DFT results

formula, system, method, remark, result
bare (100) face of W, "one impact of a neutral 15 eV He atom, incident along the normal, on a line that passes 1.87 Å from W at the top and 1.94 Å from W at the top, slab at 0 K, depths below the host's highest atom, negative above it", r2SCAN molecular dynamics, "one trajectory, not a mean", instantaneous depth of the bombarding particle 15.4 fs into the trajectory 0.41 Å; instantaneous depth of the bombarding particle 18.5 fs into the trajectory 0.02 Å; instantaneous depth of the bombarding particle 24.3 fs into the trajectory -1.20 Å; instantaneous depth of the bombarding particle 26.9 fs into the trajectory -1.81 Å; instantaneous depth of the bombarding particle 29.4 fs into the trajectory -2.43 Å; instantaneous depth of the bombarding particle 34.4 fs into the trajectory -3.66 Å
(0001) graphite surface, "one impact of a neutral 5 eV Ar atom, incident at 60° from the normal, on a line that passes 1.80 Å from C at the top and 0.95 Å from C at the top, slab at 0 K, depths below the host's highest atom, negative above it", r2SCAN molecular dynamics, "one trajectory, not a mean", instantaneous depth of the bombarding particle 1.3 fs into the trajectory -3.44 Å; instantaneous depth of the bombarding particle 15.6 fs into the trajectory -3.09 Å; instantaneous depth of the bombarding particle 28.6 fs into the trajectory -2.78 Å; instantaneous depth of the bombarding particle 41.6 fs into the trajectory -2.51 Å; instantaneous depth of the bombarding particle 54.6 fs into the trajectory -2.32 Å; instantaneous depth of the bombarding particle 57.2 fs into the trajectory -2.30 Å